the BaScZn$_{2}$(110) surface (space group P4/mmm) (slab thickness = 10.0 Å) was studied in EV93, where its mean density of states in a window of roughly ±0.2 eV centred on E$_{F}$ equals 0.848 states/eV per atom. Within HSE06, the (11-20) surface of BaNiCu2 (space group R3m) (8.3 Å film) is found to have a mean density of states in a window of roughly ±0.2 eV centred on E$_{F}$ of 0.371 states/eV per atom. the Ni$_{4}$AgAl$_{5}$(101) surface (space group P4/mmm) (slab thickness = 11.3 Å) was studied in PBEsol, where its mean density of states in a window of roughly ±0.2 eV centred on E$_{F}$ equals 0.452 states/eV per atom. A (100)-oriented film of HfTa$_{2}$Al$_{2}$ (approximately 11 Å thick, indexed in the unit cell of the ordered structure) was studied in PBEsol, where its mean density of states in a window of roughly ±0.2 eV centred on E$_{F}$ equals 0.959 states/eV per atom. Within HSE06, the (100) surface of AuIn8 (space group I4/mmm) (4.9 Å film) (remark: doubtful) is found to have a mean density of states in a window of roughly ±0.2 eV centred on E$_{F}$ of 0.654 states/eV per atom. The (110) surface of Ca3RhSn3 (space group C2/m) (8.4 Å film) was studied in HISS, where its mean density of states in a window of roughly ±0.2 eV centred on E$_{F}$ equals 0.307 states/eV per atom. A (110)-oriented film of Hf$_{2}$Au$_{3}$Cu (ca. 7 Å thick, outermost gold exchanged for palladium) was studied in BEEF-vdW, where its mean density of states in a window of roughly ±0.2 eV centred on E$_{F}$ equals 0.610 states/eV per atom. The (10-10) surface of Ba2Pt2Al (space group R-3m) (3.8 Å film) was studied in SCAN+rVV10 (remark: doubtful: the cells may differ in a second way, such as a distortion that only some of them made, so their differences needn't come from the stated change), where its mean density of states in a window of roughly ±0.2 eV centred on E$_{F}$ equals 0.572 states/eV per atom.